Calculations on the recoil ejection of HfF from the surface of a-HfO2, initially bare, with O swapped for 2 F at 7.5 nm⁻² (kick along the outward normal to the group HfF as a whole, which has 1 Hf-O and 5 Hf-F bonds to the surface and whose Hf lies 2.21 Å below the highest atom, 1.19 nm² cell at 0 K, one trajectory after a recoil of 15.19 eV, the departing fragment being the kicked atoms with any ligands that hung on them, less any that have broken away) with r2SCAN molecular dynamics (remark: may be off, as the trajectory didn't conserve energy well; a learned potential made the glass) yield a retarding force on the leaving fragment at 142.19 fs of -1.12 eV/Å, a retarding force on the leaving fragment at 166.19 fs of -1.07 eV/Å, a retarding force on the leaving fragment at 190.19 fs of -0.03 eV/Å, a retarding force on the leaving fragment at 214.19 fs of 3.89 eV/Å and a retarding force on the leaving fragment at 241.14 fs of 1.45 eV/Å.
With r2SCAN molecular dynamics, we obtain for the recoil ejection of GaF from the surface of a-InGaZnO4, initially bare, with O swapped for 2 F at 3.4 nm⁻² (kick along the outward normal to the group GaF as a whole with ligands that it shared with its neighbours, which has 2 Ga-O, 2 Ga-F and 1 F-Zn bonds to the surface and whose Ga lies 1.52 Å below the highest atom, 1.16 nm² cell at 0 K, one trajectory after a recoil of 14.89 eV, the departing fragment being the kicked atoms with any ligands that hung on them, less any that have broken away) (remark: a learned potential made the glass) a retarding force on the leaving fragment at 130.69 fs of -0.24 eV/Å.
With r2SCAN molecular dynamics, we obtain for the recoil ejection of F from the surface of Si(111), with one H on each top Si atom, then modified (added HF: 3.5 per nm²) (kick along the outward normal to the F atom, which has 1 F-Si bond to the surface and lies 0.28 Å below the highest atom, 1.15 nm² cell at 0 K, one trajectory after a recoil of 4.66 eV, the departing fragment being the kicked atoms with any ligands that hung on them, less any that have broken away) (remark: may be off, as the trajectory didn't conserve energy well) a retarding force on the leaving fragment at 8.06 fs of 3.08 eV/Å, a retarding force on the leaving fragment at 17.01 fs of 3.97 eV/Å, a retarding force on the leaving fragment at 36.51 fs of -0.07 eV/Å, a retarding force on the leaving fragment at 56.01 fs of 3.32 eV/Å, a retarding force on the leaving fragment at 146.01 fs of 2.38 eV/Å and a retarding force on the leaving fragment at 285.51 fs of 0.75 eV/Å.
With r2SCAN molecular dynamics, we obtain for the recoil ejection of AlCl2 from the surface of initially bare Al(110), then modified (added Cl: 8.9 per nm²) (kick along the outward normal to the group AlCl2 as a whole, which has 2 Al-Cl bonds to the surface and whose Al lies 1.66 Å below the highest atom, 0.90 nm² cell at 0 K, one trajectory after a recoil of 3.123 eV, the departing fragment being the kicked atoms with any ligands that hung on them, less any that have broken away) (remark: may be off, as the trajectory didn't conserve energy well) a retarding force on the leaving fragment at 22.67 fs of 1.71 eV/Å, a retarding force on the leaving fragment at 45.73 fs of 2.27 eV/Å, a retarding force on the leaving fragment at 80.79 fs of 1.26 eV/Å, a retarding force on the leaving fragment at 131.44 fs of -0.46 eV/Å, a retarding force on the leaving fragment at 174.29 fs of -0.57 eV/Å and a retarding force on the leaving fragment at 213.25 fs of 0.31 eV/Å.
With r2SCAN molecular dynamics, we obtain for the recoil ejection of TiF from the surface of fluorinated anatase TiO2(101), with 5.2 terminal F and 5.2 bridging F per nm² (kick along the outward normal to the group TiF as a whole with ligands that it shared with its neighbours, which has 5 Ti-O and 1 F-Ti bonds to the surface and whose Ti lies 2.80 Å below the highest atom, 1.16 nm² cell at 0 K, one trajectory after a recoil of 24.8 eV, the departing fragment being the kicked atoms with any ligands that hung on them, less any that have broken away) a retarding force on the leaving fragment at 6.46 fs of 6.01 eV/Å, a retarding force on the leaving fragment at 13.24 fs of 6.71 eV/Å, a retarding force on the leaving fragment at 20.48 fs of 6.80 eV/Å, a retarding force on the leaving fragment at 27.1 fs of 6.34 eV/Å, a retarding force on the leaving fragment at 35.97 fs of 5.76 eV/Å and a retarding force on the leaving fragment at 46.32 fs of 5.50 eV/Å.
With r2SCAN molecular dynamics, we obtain for the recoil ejection of ZrF from the surface of monoclinic ZrO2(-111), initially bare, with O replaced by 2 F at 0.8 per nm² (kick along the outward normal to the group ZrF as a whole with ligands that it shared with its neighbours, which has 5 Zr-O, 1 Zr-F and 1 F-Zr bonds to the surface and whose Zr lies 1.15 Å below the highest atom, 1.33 nm² cell at 0 K, one trajectory after a recoil of 21.11 eV, the departing fragment being the kicked atoms with any ligands that hung on them, less any that have broken away) (remark: may be off, as the trajectory didn't conserve energy well) a retarding force on the leaving fragment at 8.81 fs of 5.81 eV/Å, a retarding force on the leaving fragment at 18.42 fs of 7.20 eV/Å, a retarding force on the leaving fragment at 29.01 fs of 7.56 eV/Å, a retarding force on the leaving fragment at 39.51 fs of 7.89 eV/Å, a retarding force on the leaving fragment at 55.5 fs of 7.82 eV/Å and a retarding force on the leaving fragment at 75.87 fs of 0.83 eV/Å.
Calculations on the recoil ejection of Mo from the surface of monolayer MoS2 with Cl substituting for S at 2.9 per nm² (kick along the outward normal to the Mo atom, which has 4 Mo-S and 2 Mo-Cl bonds to the surface and lies 1.90 Å below the highest atom, 1.40 nm² cell at 0 K, one trajectory after a recoil of 12.14 eV, the departing fragment being the kicked atoms with any ligands that hung on them, less any that have broken away) with r2SCAN molecular dynamics yield a retarding force on the leaving fragment at 140.9 fs of 1.17 eV/Å, a retarding force on the leaving fragment at 174.57 fs of 0.66 eV/Å, a retarding force on the leaving fragment at 211.35 fs of 2.45 eV/Å, a retarding force on the leaving fragment at 307.38 fs of 2.44 eV/Å, a retarding force on the leaving fragment at 369.62 fs of 0.02 eV/Å and a retarding force on the leaving fragment at 407.02 fs of -1.77 eV/Å.